At the hybrid DFT (HSE06) level, N on O's site next to Sr on Hf's site in monoclinic HfO2 (space group P21/c) (charge +2, spin 1/2, on the O site with 3 Hf at a mean 2.08 Å, about C1 symmetry, nucleus: O with 1 N at 1.34 Å, 2 Hf at 2.14 to 2.36 Å and 1 Sr at 2.37 Å, 1.34 Å from the atom with the most spin) shows an isotropic hyperfine parameter a for ¹⁷O of -14.6 MHz, a ¹⁷O dipolar hyperfine coupling T (A∥ = a_iso + 2T) of -25.6 MHz, a ¹⁷O CQ of -11.9 MHz, an asymmetry parameter η of 0.43, a Voronoi spin population of the atom of 0.138 electrons and a s contribution to the site's PAW-sphere spin magnetisation of 0.002 electrons.
At the hybrid DFT (HSE06) level, C on O's site next to La on Al's site in alpha-Al2O3 (space group R-3c) (charge +1, spin 1/2, about C1 symmetry, nucleus: O with 3 Al at 1.82 to 2.14 Å, 2.35 Å from the atom with the most spin) (remark: this charge is never the stable one) shows an isotropic hyperfine parameter a for ¹⁷O of -88.7 MHz, a ¹⁷O dipolar hyperfine coupling T (A∥ = a_iso + 2T) of -20.9 MHz, a ¹⁷O CQ of 2.50 MHz, an asymmetry parameter η of 0.54, a Voronoi spin population of the atom of 0.126 electrons and a s contribution to the site's PAW-sphere spin magnetisation of 0.011 electrons.
At the PBEsol on HSE06 geometries level, substitutional C on the O site next to substitutional Sc on the Zr site (C_{O}–Sc_{Zr}) in monoclinic ZrO₂ (charge 0, spin 1/2, on the O site with 3 Zr at a mean 2.09 Å, about C1 symmetry, nucleus: O with 3 Zr at 2.01 to 2.11 Å, 2.82 Å from the atom with the most spin) (remark: this charge is never the stable one) shows an isotropic hyperfine parameter a for ¹⁷O of -5.13 MHz, a ¹⁷O dipolar hyperfine coupling T (A∥ = a_iso + 2T) of -2.07 MHz, a ¹⁷O CQ of 0.74 MHz and a Voronoi spin population of the atom of 0.013 electrons.